When the ligand-dissociation step Ru(CH2C(CH)CH2)* ⟶ Ru* + CH2C(CH)CH2* at the Ru(10-15) surface is calculated with optB88-vdW//rev-vdW-DF2 (remark: this method puts whole depositions too far uphill), the ΔE of reaction with adsorbates at infinite separation is -0.07 eV.
We ran rev-vdW-DF2 on the H-transfer step from adsorbed NH2NH to the Mo(111) surface, NH2NH* → NH2N* + H* (remark: not checked against measurements) and found that its ΔE of reaction with adsorbates at infinite separation is -0.33 eV.